DFT results

Calculations on wurtzite Al0.83Sc0.17N with In on 16.7% of the cation sites (stress-free, one quasi-random Al32Sc8In8N48 cell) with HSE06 on r²SCAN+rVV10 geometries (remark: this method missed its lab check) yield a calculated energy band gap (counting any defect levels) of 4.0 eV.
With r²SCAN+rVV10, we obtain for layered hexagonal Al0.75Sc0.25N (layers constrained to be planar) doped with 18.8% Ca on the cation sublattice and charge-compensated by 6.25% vacancies on the N sublattice (fully relaxed, single Al27Sc12Ca9N45 SQS) (remark: the same calculation in HSE06 missed its lab check) a calculated energy band gap (counting any defect levels) of 1.1 eV.